| Formula | Case | Functional | Remark | Integrated s spin density within the atom's PAW sphere [electrons] | p contribution to the atom's net spin in its projector augmented-wave (PAW) sphere [electrons] |
|---|---|---|---|---|---|
| low-density a-InGaZnO4 (ρ = 5.24 g/cm³) | O atom (neighbours Ga at 1.89 Å (which has 4 O), In at 2.07 Å (5 O), In at 2.26 Å (4 O); 3.91 Å from the defect) at an O vacancy holding one H (charge 0; as H on metal; the missing O was bonded to 2 In and 2 Zn; nearest metals In at 2.1 Å, Zn at 2.4 Å, In at 2.4 Å, Zn at 2.6 Å and Ga at 4.1 Å) | LAK on r2SCAN geometries | a learned potential made the glass; this form is never the stable one in HSE06 | 0.007 | 0.060 |